Computed values

Crystal & Symmetry & System & Method & Remark & Result \\
\hline
CsCl-type PdCu & - & pressurized to 5 GPa & PBE & - & average v$_F$ 3.829 10⁵ m/s; ħω_p (directional average) 5.837 eV; orientation-averaged ρλ product 9.170 10⁻¹⁶ Ω m² \\
RuIrCuAg & P4mm, No. 99 & - & PBEsol & doubtful & average v$_F$ 4.249 10⁵ m/s \\